Computed values

## BaNi2Sn2O7 (I4/mmm)
SevenNet-0 (machine-learned potential) results
remark: not the ground state
elastic stiffness coefficient c44: 60.93 GPa
polycrystalline Poisson's ratio ν (Hill average): 0.312
polycrystalline longitudinal sound velocity: 6.028 km s⁻¹
transverse sound velocity vt of the polycrystalline aggregate: 3.150 km s⁻¹
Debye temperature derived from elastic moduli: 449.1 K

## CsRbCaBrI3 (No. 44)
r²SCAN results
orientationally averaged electronic relative permittivity εr,∞: 2.882
zero-frequency electronic refractive index (directional average): 1.698

## Cs2GeCl5I (No. 107), (110) in-plane biaxial strain of -0.75%
PBEsol results
cell volume per atom: 32 Å3/atom

## Sr2CaSnTe3Se (Pm)
HISS results
remark: doubtful: it includes the strain energy of another functional's geometry
ΔH_mix relative to Sr2CaSnTe4 (P2/m) and Sr2CaSnSe4 (P2/m): 11.02 meV/atom

## lithium fluorosilicate (Li2SiF6) (No. 162)
r2SCAN+D3(BJ) results
theoretical bandgap: 9.7 eV

## Sr2AsCl (No. 166)
PBEsol results
compression modulus: 31 GPa

## Zn2SbBr (No. 122)
PBEsol results
cell volume per atom: 28 Å3/atom

## barium silicofluoride (BaSiF6) (No. 225), (001) in-plane biaxial strain of +1.5%
PBEsol results
theoretical min. direct gap: 6.960 eV